First-principles data

[vdW-DF-cx] rhombohedral ZnK4Sb2 (R-3m), biaxially strained by -2% in the (10-10) plane: E(ε) − E(0) = 3.622 meV per atom, average in-plane stress (σxx + σyy)/2 (tensile > 0) = -0.686 GPa
[GGA-PBEsol] tetragonal Al2InP2As (I-4m2), -3.6% strain applied along the [110] axis: E(ε) − E(0) = 6.193 meV per atom, axial stress under uniaxial loading (tensile positive) = -2.289 GPa
[SevenNet-l3i5 (machine-learned potential)] NiIn2 (Fm-3m), +2% biaxial strain in the (001) plane: E(ε) − E(0) = 5.525 meV per atom, average in-plane stress (σxx + σyy)/2 (tensile > 0) = 2.143 GPa
[PET-MAD-S 1.6 (machine-learned potential)] rhombohedral Al5W (R32), +3.6% strain along [1-100], no Poisson relaxation: E(ε) − E(0) = 10.91 meV per atom, axial stress under uniaxial loading (tensile positive) = 6.060 GPa
[HSE] trigonal AlGa3N3As (P3m1), +3.6% shear, axes [1-100] and [11-20] (remark: doubtful): E(ε) − E(0) = 4.845 meV per atom
[GGA-PBEsol] trigonal GaScN2 (P3m1), -4.5% strain along [1-100], no Poisson relaxation: E(ε) − E(0) = 22.66 meV per atom, axial stress under uniaxial loading (tensile positive) = -12.35 GPa
[PET-OMat-S (machine-learned potential)] tetragonal Sn7Pd5 (I4mm), -4.5% strain applied along the [100] axis: E(ε) − E(0) = 12.34 meV per atom, axial stress under uniaxial loading (tensile positive) = -3.999 GPa
[r2SCAN+SOC] monoclinic PbTl2HgCl4 (C2/m), biaxially strained by -3% in the (100) plane: E(ε) − E(0) = 4.454 meV per atom, average in-plane stress (σxx + σyy)/2 (tensile > 0) = -0.777 GPa
[CHGNet 0.3.0 (machine-learned potential)] rhombohedral MgCN2 (R-3m), -0.5% strain applied along the [0001] axis: E(ε) − E(0) = 0.211 meV per atom, axial stress under uniaxial loading (tensile positive) = -1.066 GPa
[SOGGA] orthorhombic SnGe (Imm2), +3.38% shear, axes [010] and [100]: E(ε) − E(0) = 2.386 meV per atom, τ_shear = 0.800 GPa
[LDA] PdTl2F6 (Fm-3m), -2.25% uniaxial strain along [110], other dimensions held: E(ε) − E(0) = 1.909 meV per atom, axial stress under uniaxial loading (tensile positive) = -1.149 GPa
[GGA-PBEsol] ScInAl2N4 (R3m), +1.5% biaxial strain in the (0001) plane, other dimensions held: E(ε) − E(0) = 7.442 meV per atom, average in-plane stress (σxx + σyy)/2 (tensile > 0) = 7.977 GPa
[GGA-PBEsol] hexagonal InGaO3 (P63/mmc), +0.8% biaxial strain in the (11-20) plane: E(ε) − E(0) = 1.096 meV per atom, average in-plane stress (σxx + σyy)/2 (tensile > 0) = 2.130 GPa
[r²SCAN] monoclinic ZrHf2S6 (Cm), +1% strain applied along the [100] axis: E(ε) − E(0) = 0.666 meV per atom, axial stress under uniaxial loading (tensile positive) = 0.943 GPa
[AM05] trigonal CdLiNaO2 (P3m1), biaxially strained by +3% in the (11-20) plane, cell otherwise fixed: E(ε) − E(0) = 10.04 meV per atom, average in-plane stress (σxx + σyy)/2 (tensile > 0) = 3.880 GPa
[PET-OMat-S (machine-learned potential)] SrMgPdGe2 (I-4m2), +4.5% shear strain between [100] and [001]: E(ε) − E(0) = 5.938 meV per atom, τ_shear = 2.035 GPa
[GGA-PBEsol] monoclinic In2RbKAs2O (Cm), +0.75% shear, axes [010] and [100]: E(ε) − E(0) = 0.086 meV per atom, τ_shear = 0.140 GPa
[GGA-PBEsol] tetragonal NbAlO4 (I-4m2), biaxially strained by +1% in the (001) plane: E(ε) − E(0) = 2.202 meV per atom, average in-plane stress (σxx + σyy)/2 (tensile > 0) = 3.282 GPa
[PET-OMAD-S (machine-learned potential)] orthorhombic Rh5Nb (Cmmm), biaxially strained by +2.4% in the (001) plane, cell otherwise fixed: E(ε) − E(0) = 27.48 meV per atom, average in-plane stress (σxx + σyy)/2 (tensile > 0) = 12.12 GPa
[PET-MAD-S 1.6 (machine-learned potential)] cubic Na2KSb (Fm-3m), biaxially strained by +1.6% in the (001) plane, cell otherwise fixed: E(ε) − E(0) = 2.122 meV per atom, average in-plane stress (σxx + σyy)/2 (tensile > 0) = 0.726 GPa
[LDA] monoclinic GaInSTe2 (Cc), biaxially strained by -1.5% in the (001) plane, cell otherwise fixed: E(ε) − E(0) = 3.340 meV per atom, average in-plane stress (σxx + σyy)/2 (tensile > 0) = -1.290 GPa
[r2SCAN+SOC] Sr3V2O8 (R-3m), +3% biaxial strain in the (10-10) plane, other dimensions held: E(ε) − E(0) = 16.66 meV per atom, average in-plane stress (σxx + σyy)/2 (tensile > 0) = 5.748 GPa
[r2SCAN+rVV10] Pb2SeTe (P4/nmm), +2.4% biaxial strain in the (001) plane, other dimensions held (remark: doubtful): E(ε) − E(0) = 14.37 meV per atom
[MACE-MPA-0 (machine-learned potential)] SrNiRuGe2 (I-4m2), -3% biaxial strain in the (001) plane: E(ε) − E(0) = 10.57 meV per atom, average in-plane stress (σxx + σyy)/2 (tensile > 0) = -2.919 GPa
[PET-MAD-S 1.6 (machine-learned potential)] trigonal B3PAsSb (P3m1), biaxially strained by -1.5% in the (0001) plane: E(ε) − E(0) = 7.317 meV per atom, average in-plane stress (σxx + σyy)/2 (tensile > 0) = -5.598 GPa
[HSE] monoclinic Pb2CuAs3 (Cc), biaxially strained by +3% in the (010) plane (remark: doubtful): E(ε) − E(0) = 15.36 meV per atom
[PET-OMAD-S (machine-learned potential)] alpha-GaAgO2 (R-3m), biaxially strained by -3% in the (0001) plane, cell otherwise fixed: E(ε) − E(0) = 23.36 meV per atom, average in-plane stress (σxx + σyy)/2 (tensile > 0) = -11.24 GPa
[GGA-PBEsol] Al2B3N5 (I-4m2), +2% biaxial strain in the (100) plane: E(ε) − E(0) = 13.22 meV per atom, average in-plane stress (σxx + σyy)/2 (tensile > 0) = 13.85 GPa
[r²SCAN] Ba3SrAg4Se6 (Cm), -1.5% biaxial strain in the (100) plane: E(ε) − E(0) = 3.357 meV per atom, average in-plane stress (σxx + σyy)/2 (tensile > 0) = -1.318 GPa
[PET-OMat-S (machine-learned potential)] tetragonal CuZn2 (P4/nmm), biaxially strained by -1.2% in the (001) plane: E(ε) − E(0) = 0.318 meV per atom, average in-plane stress (σxx + σyy)/2 (tensile > 0) = -0.209 GPa
[GGA-PBEsol] InAl3Sb4 (Pmm2), +1.6% uniaxial strain along [100]: E(ε) − E(0) = 1.696 meV per atom, axial stress under uniaxial loading (tensile positive) = 1.111 GPa
[MACE-MPA-0 (machine-learned potential)] rhombohedral Mg2SSe (R-3m), biaxially strained by -3% in the (0001) plane, cell otherwise fixed: E(ε) − E(0) = 20.06 meV per atom, average in-plane stress (σxx + σyy)/2 (tensile > 0) = -6.021 GPa